## isolated silver adatom on the (110) surface of tantalum subjected to 3% tensile biaxial strain
r²SCAN+rVV10 results
remark: the program warned about an electronic state
nearest-neighbor Ta distance at the saddle point of the minimum-barrier hop: 2.71 angstrom
perpendicular height at the transition state for the most favourable hop, referenced to the clean surface's highest atom: 2.21 angstrom
atoms-in-molecules (AIM) charge at the saddle point of the minimum-barrier hop: -0.41 e
absolute value of the Hirshfeld-projected spin moment on the adatom, easiest-hop TS: 0.00 Bohr magnetons